Simulation summary

Task: estimate the r²SCAN + T-matrix and Boltzmann transport result for the point defect O(P) in zinc-blende AlP (charge +1, O relaxed off the site, no free-carrier scattering, 1e20 defects/cm³) (remark: this method missed its lab check on dopants that give free carriers; the defect's scattering is probably a little low).
Answer: relative decrease in lattice thermal conductivity κ_L at 300 K 52 % and increase in thermal resistivity at 300 K 10 m K/kW

Task: estimate the PBEsol (partly with r²SCAN force constants) + T-matrix and Boltzmann transport result for the point defect C(Si) in β-N4Si3 (charge -2, C relaxed off the site, no free-carrier scattering, 1e20 defects/cm³, averaged over directions) (remark: the same calculation in r2SCAN missed its lab check on dopants that give free carriers; the defect's scattering is probably a little low; this method makes the pure crystal's conductivity far too high; a defect's relative effect may be much too large).
Answer: relative decrease in lattice thermal conductivity κ_L at 300 K 44 %

Q: What does HSE06 (partly with r²SCAN force constants) + T-matrix and Boltzmann transport give for the point defect B(i) in zinc-blende InP [F-43m] (charge +1, no free-carrier scattering, 1e20 defects/cm³) (remark: the same calculation in r2SCAN missed its lab check on dopants that give free carriers; the defect's scattering is probably a little low)?
A: The relative decrease in lattice thermal conductivity κ_L at 300 K is 69 % and the increase in thermal resistivity at 300 K is 31 m K/kW.

Task: estimate the PBEsol (partly with r²SCAN force constants) + T-matrix and Boltzmann transport result for the point defect Ta(Ga) in α-Ga2O3 (charge +2, no free-carrier scattering, 1e20 defects/cm³, averaged over directions) (remark: the same calculation in r2SCAN missed its lab check on dopants that give free carriers; the defect's scattering is probably a little low).
Answer: relative decrease in lattice thermal conductivity κ_L at 300 K 20 % and increase in thermal resistivity at 300 K 16 m K/kW

Q: What does HSE06 (partly with r²SCAN force constants) + T-matrix and Boltzmann transport give for the point defect Au(Ga) in GaInO4Zn [R3m] (ordered model, neutral, 1e20 defects/cm³, averaged over directions) (remark: the same calculation in r2SCAN missed its lab check; the real, disordered material conducts heat much less well; probably a little high, from the phonon mesh)?
A: The relative decrease in lattice thermal conductivity κ_L at 300 K is 30 % and the increase in thermal resistivity at 300 K is 17 m K/kW.

Task: estimate the HSE06 (partly with r²SCAN force constants) + T-matrix and Boltzmann transport result for the point defect Cu(Ga) in zinc-blende AsGa (charge -2, no free-carrier scattering, 1e20 defects/cm³) (remark: the same calculation in r2SCAN missed its lab check on dopants that give free carriers; the defect's scattering is probably a little low; the change in the bonds probably reaches beyond the atoms calculated).
Answer: relative decrease in lattice thermal conductivity κ_L at 300 K 23 % and increase in thermal resistivity at 300 K 6.3 m K/kW

Task: estimate the PBEsol (partly with r²SCAN force constants) + T-matrix and Boltzmann transport result for Ca on Si's site in zinc-blende GeSi [F-43m] (ordered model, charge -2, Ca relaxed off the site, no free-carrier scattering, 1e20 defects/cm³) (remark: the same calculation in r2SCAN missed its lab check on dopants that give free carriers; from a small supercell, whose images affect the defect strongly; the real, disordered material conducts heat much less well; rough, as an atom is too loosely held to be harmonic).
Answer: relative decrease in lattice thermal conductivity κ_L at 300 K 73 % and increase in thermal resistivity at 300 K 25 m K/kW

Task: estimate the r²SCAN + T-matrix and Boltzmann transport result for the point defect Zr(In) in cubic In2O3 (C2-symmetric In site, charge +1, no free-carrier scattering, 1e20 defects/cm³) (remark: this method missed its lab check on dopants that give free carriers; the defect's scattering is probably a little low).
Answer: relative decrease in lattice thermal conductivity κ_L at 300 K 2.4 % and increase in thermal resistivity at 300 K 1.8 m K/kW

Q: What does HSE06 (partly with r²SCAN force constants) + T-matrix and Boltzmann transport give for the point defect Mn(Si) in 4H-CSi (4H polytype, quasi-cubic (k) Si site, charge -2, 5 unpaired electrons, no free-carrier scattering, 1e20 defects/cm³, averaged over directions) (remark: the same calculation in r2SCAN missed its lab check on dopants that give free carriers; the defect's scattering is probably a little low; leaves out scattering by the defect's spin or reorientation)?
A: The relative decrease in lattice thermal conductivity κ_L at 300 K is 53 % and the increase in thermal resistivity at 300 K is 2.4 m K/kW.

Q: What does PBEsol (partly with r²SCAN force constants) + T-matrix and Boltzmann transport give for the point defect Sc(Hf) in baddeleyite-type HfO2 (charge -1, no free-carrier scattering, 1e20 defects/cm³, averaged over directions) (remark: the same calculation in r2SCAN missed its lab check on dopants that give free carriers; the defect's scattering is probably a little low; the host's anharmonic force constants fit less well than usual)?
A: The relative decrease in lattice thermal conductivity κ_L at 300 K is 6.7 % and the increase in thermal resistivity at 300 K is 5.5 m K/kW.

Q: What does PBEsol (partly with r²SCAN force constants) + T-matrix and Boltzmann transport give for the point defect Sn(P) in cubic BP (charge -1, no free-carrier scattering, 1e20 defects/cm³) (remark: the same calculation in r2SCAN missed its lab check on dopants that give free carriers)?
A: The relative decrease in lattice thermal conductivity κ_L at 300 K is 70 % and the increase in thermal resistivity at 300 K is 4.6 m K/kW.

Q: What does PBEsol (partly with r²SCAN force constants) + T-matrix and Boltzmann transport give for Bi on Al's site in w-AlN (charge +2, no free-carrier scattering, 1e20 defects/cm³, averaged over directions) (remark: the same calculation in r2SCAN missed its lab check on dopants that give free carriers; the defect's scattering is probably a little low; from a small supercell, whose images affect the defect strongly)?
A: The relative decrease in lattice thermal conductivity κ_L at 300 K is 69 % and the increase in thermal resistivity at 300 K is 7.1 m K/kW.

Task: estimate the PBEsol (partly with r²SCAN force constants) + T-matrix and Boltzmann transport result for Sc on C's site in C [Fd-3m] (charge -1, no free-carrier scattering, 1e20 defects/cm³) (remark: the same calculation in r2SCAN missed its lab check on dopants that give free carriers; may not be converged in the phonon mesh; from a small supercell, whose images affect the defect strongly).
Answer: relative decrease in lattice thermal conductivity κ_L at 300 K 80 % and increase in thermal resistivity at 300 K 1.7 m K/kW

Task: estimate the PBEsol (partly with r²SCAN force constants) + T-matrix and Boltzmann transport result for B on Mg's site in MgO [Fm-3m] (charge -1, B relaxed off the site, no free-carrier scattering, 1e20 defects/cm³) (remark: the same calculation in r2SCAN missed its lab check on dopants that give free carriers; the defect's scattering is probably a little low).
Answer: relative decrease in lattice thermal conductivity κ_L at 300 K 33 % and increase in thermal resistivity at 300 K 8.9 m K/kW

Task: estimate the r²SCAN + T-matrix and Boltzmann transport result for Zr on B's site in BN [F-43m] (charge +1, no free-carrier scattering, 1e20 defects/cm³) (remark: this method missed its lab check on dopants that give free carriers; the defect's scattering is probably a little low).
Answer: relative decrease in lattice thermal conductivity κ_L at 300 K 67 % and increase in thermal resistivity at 300 K 2.5 m K/kW

Task: estimate the r²SCAN + T-matrix and Boltzmann transport result for the point defect N(i) in diamond cubic Si [Fd-3m] (charge +1, no free-carrier scattering, 1e20 defects/cm³) (remark: this method missed its lab check on dopants that give free carriers; rough, as an atom is too loosely held to be harmonic).
Answer: relative decrease in lattice thermal conductivity κ_L at 300 K 57 % and increase in thermal resistivity at 300 K 8.0 m K/kW

Task: estimate the HSE06 (partly with r²SCAN force constants) + T-matrix and Boltzmann transport result for a vacant As lattice site in zinc-blende AlAs (charge +3, no free-carrier scattering, 1e20 defects/cm³) (remark: the same calculation in r2SCAN missed its lab check on dopants that give free carriers; the defect's scattering is probably a little low; a lower structure may have been missed; this charge state may not be the stable one).
Answer: relative decrease in lattice thermal conductivity κ_L at 300 K 78 % and increase in thermal resistivity at 300 K 36 m K/kW

Task: estimate the PBEsol (partly with r²SCAN force constants) + T-matrix and Boltzmann transport result for the point defect Au(Al) in corundum (Al2O3) (charge +2, no free-carrier scattering, 1e20 defects/cm³, averaged over directions) (remark: the same calculation in r2SCAN missed its lab check on dopants that give free carriers; the defect's scattering is probably a little low; may not be converged in the phonon mesh).
Answer: relative decrease in lattice thermal conductivity κ_L at 300 K 36 % and increase in thermal resistivity at 300 K 15 m K/kW

Q: What does HSE06 (partly with r²SCAN force constants) + T-matrix and Boltzmann transport give for the point defect Cr(Ga) in α-GaN (charge +1, 2 unpaired electrons, no free-carrier scattering, 1e20 defects/cm³, averaged over directions) (remark: the same calculation in r2SCAN missed its lab check on dopants that give free carriers; the defect's scattering is probably a little low; leaves out scattering by the defect's spin or reorientation; the change in the bonds probably reaches beyond the atoms calculated; from a small supercell, whose images affect the defect strongly)?
A: The relative decrease in lattice thermal conductivity κ_L at 300 K is 20 % and the increase in thermal resistivity at 300 K is 1.0 m K/kW.

Q: What does HSE06 (partly with r²SCAN force constants) + T-matrix and Boltzmann transport give for a vacant Sn lattice site in rutile O2Sn [P42/mnm] (charge -4, no free-carrier scattering, 1e20 defects/cm³, averaged over directions) (remark: the same calculation in r2SCAN missed its lab check on dopants that give free carriers; the defect's scattering is probably a little low; the change in the bonds probably reaches beyond the atoms calculated; a lower structure may have been missed; this charge state may not be the stable one)?
A: The relative decrease in lattice thermal conductivity κ_L at 300 K is 48 % and the increase in thermal resistivity at 300 K is 19 m K/kW.

Q: What does HSE06 (partly with r²SCAN force constants) + T-matrix and Boltzmann transport give for the point defect Zn(Ga) in zinc-blende GaP [F-43m] (charge -1, no free-carrier scattering, 1e20 defects/cm³) (remark: the same calculation in r2SCAN missed its lab check on dopants that give free carriers; the defect's scattering is probably a little low)?
A: The relative decrease in lattice thermal conductivity κ_L at 300 K is 16 % and the increase in thermal resistivity at 300 K is 1.7 m K/kW.

Task: estimate the PBEsol (partly with r²SCAN force constants) + T-matrix and Boltzmann transport result for the point defect C(Be) in α-BeO (charge +2, no free-carrier scattering, 1e20 defects/cm³, averaged over directions) (remark: the same calculation in r2SCAN missed its lab check on dopants that give free carriers; the defect's scattering is probably a little low).
Answer: relative decrease in lattice thermal conductivity κ_L at 300 K 48 % and increase in thermal resistivity at 300 K 2.5 m K/kW